Simulation summary

With rev-vdW-DF2, we obtain for the band of the symmetric Si-H stretch of SiH3 bonded to Si (one mode per cell) at the reacting site after the step Si2H6(g) → SiH3* + SiH3* (at neighbouring atoms of two dimers in one row (bare Si and bare Ge)) on otherwise hydrogen-saturated 2×1 silicon (001) surface (lateral cell size 2.4 nm²) (remark: the product may have lower forms) a mean internuclear distance r of the bonds taking part in the stretch of 1.498 angstrom.
With r2SCAN+rVV10, we obtain for the band of the O-H stretch of hydrogen-bonded OH bonded to Si (the lower in wavenumber of 2 such; one mode per cell) at the reacting site before the step O-H* + SiMe3(NMe2) → O-SiMe2(NMe2)* + CH4 on amorphous SiO2 surface with 4.1 OH groups per nm² (lateral cell size 1.5 nm²) (remark: one small patch, and a learned potential made the glass) a mean internuclear distance r of the bonds taking part in the stretch of 0.978 angstrom, a Cartesian interatomic force constant along the bond of 41.0 eV/Å² and a d(H···O) of 1.68 angstrom.